Computed values

Q: What does DFT-r2SCAN give for Y2TiNi4Ge3 [P-4m2]?
A: The resistivity times mean free path along worst axis is 27.1 ×10⁻¹⁶ Ω m² and the spin polarisation of current is 15 %.

Q: What does DFT-r2SCAN give for Zr3CoAu [C2/m]?
A: The resistivity times mean free path along worst axis is 26.2 ×10⁻¹⁶ Ω m².

Q: What does DFT-r2SCAN give for ZrTi2Ir2In3 [Amm2]?
A: The resistivity times mean free path along worst axis is 61.1 ×10⁻¹⁶ Ω m².

Q: What does DFT-r2SCAN give for SrMg2Zn9 [R-3m]?
A: The resistivity times mean free path along worst axis is 17.5 ×10⁻¹⁶ Ω m².

Q: What does DFT-r2SCAN give for D019 Mg0.25Cd0.75 [P63/mmc]?
A: The resistivity times mean free path along worst axis is 13.4 ×10⁻¹⁶ Ω m².

Q: What does DFT-r2SCAN give for MgRhCu2 [P4/mmm]?
A: The resistivity times mean free path along worst axis is 9.45 ×10⁻¹⁶ Ω m².

Q: What does DFT-r2SCAN give for Hf2Co2Cu [Immm]?
A: The resistivity times mean free path along worst axis is 19.0 ×10⁻¹⁶ Ω m².

Task: estimate the DFT-r2SCAN result for Ca2YAg [P4mm].
Answer: resistivity times mean free path along worst axis 26.5 ×10⁻¹⁶ Ω m² and spin polarisation of current 6 %

Q: What does DFT-r2SCAN give for Y2PtGe6 [Amm2]?
A: The resistivity times mean free path along worst axis is 55.3 ×10⁻¹⁶ Ω m².

Q: What does DFT-r2SCAN give for KRh2SbAs [I4mm]?
A: The resistivity times mean free path along worst axis is 157 ×10⁻¹⁶ Ω m².

Task: estimate the DFT-r2SCAN result for Ca2ZnOsO6 [P21/c].
Answer: resistivity times mean free path along worst axis 170 ×10⁻¹⁶ Ω m² and spin polarisation of current 100 %

Q: What does DFT-r2SCAN give for CaLaAgSi3 [Fmmm]?
A: The resistivity times mean free path along worst axis is 43.7 ×10⁻¹⁶ Ω m².